First-principles data

NiAu2 (Cmmm, No. 65), chemically ordered, Cmmm by GGA-PBEsol (remark: doubtful: it relaxed to a cell whose proportions differ from the given one's by over 8%) => mean density of states in a window of roughly ±0.4 eV centred on EF 1.223 states/eV per atom, highest phonon frequency at q = 0 for the cell used in the calculation 198.9 cm⁻¹, ΔE vs. I4/mmm order 36.52 meV per atom
MnPd (P4/mmm, No. 123) by rMS-RPBEl => mean density of states in a window of roughly ±0.4 eV centred on EF 0.403 states/eV per atom, largest single-site spin moment (m_max) 3.943 Bohr magnetons [experiment: MnPd (CuAuI type, P4/mmm): ordered moment = 4.4 μB (for Mn, 298 K, neutron diffraction)]
ZrSeTe (P-1) by rev-vdW-DF2 => mean density of states in a window of roughly ±0.4 eV centred on EF 0.232 states/eV per atom
ScCo2Sn (P4/mmm, No. 123), P4/mmm ordered phase, 33% dissimilar pairs by GGA-PBEsol => mean density of states in a window of roughly ±0.4 eV centred on EF 0.650 states/eV per atom, spin polarisation of the electronic states near the Fermi level 2.16 %, magnetocrystalline anisotropy energy (positive for an easy axis) -0.011 meV per atom, MAE density (easy axis if positive) -0.115 MJ/m³, atomic orbital magnetic moment (most magnetic element) 0.028 Bohr magnetons, ΔE vs. Fm-3m order 194.6 meV per atom
Na6FeS4 (P63mc) by r²SCAN => mean density of states in a window of roughly ±0.4 eV centred on EF 0.254 states/eV per atom, spin polarisation of the electronic states near the Fermi level -99.99 %, largest single-site spin moment (m_max) 3.367 Bohr magnetons
Fe3PtPdNi7 (Pmmm), +3.6% shear strain between [010] and [001] by r²SCAN => mean density of states in a window of roughly ±0.4 eV centred on EF 0.687 states/eV per atom, spin polarisation of the electronic states near the Fermi level -55.56 %, largest single-site spin moment (m_max) 3.288 Bohr magnetons, energy difference ΔE with respect to the unstrained lattice 6.469 meV per atom, shear stress component 4.854 GPa
TiRuAl (Amm2, No. 38), -1.5% uniaxial strain parallel to [001] by r²SCAN => mean density of states in a window of roughly ±0.4 eV centred on EF 0.951 states/eV per atom, energy difference ΔE with respect to the unstrained lattice 2.245 meV per atom, uniaxial stress σ (positive in tension) -2.959 GPa
Hf3ZrFe8 (R3m) by HSE12 => mean density of states in a window of roughly ±0.4 eV centred on EF 0.249 states/eV per atom, spin polarisation of the electronic states near the Fermi level 65.00 %, largest single-site spin moment (m_max) 2.963 Bohr magnetons
Zr4NO (P-421m, No. 113) by r²SCAN => mean density of states in a window of roughly ±0.4 eV centred on EF 0.444 states/eV per atom, ΔE vs. I41md order 1.972 meV per atom
La4OsRhFe2Si8 (Cm, No. 8), (001) in-plane biaxial strain of +1.5% by r²SCAN => mean density of states in a window of roughly ±0.4 eV centred on EF 0.464 states/eV per atom, energy difference ΔE with respect to the unstrained lattice 6.273 meV per atom, mean in-plane stress (negative in compression) 3.582 GPa
Sc3CoRh2Pt6 (C2/m, No. 12), (001) in-plane biaxial strain of -3.6% by HSE => mean density of states in a window of roughly ±0.4 eV centred on EF 0.395 states/eV per atom, spin polarisation of the electronic states near the Fermi level 1.63 %, largest single-site spin moment (m_max) 2.443 Bohr magnetons, energy difference ΔE with respect to the unstrained lattice 60.14 meV per atom, mean in-plane stress (negative in compression) -19.17 GPa
P9Se4S2 (P-1, No. 2), at the lattice parameters of As9Se4S2 by GGA-PBEsol => mean density of states in a window of roughly ±0.4 eV centred on EF 0.335 states/eV per atom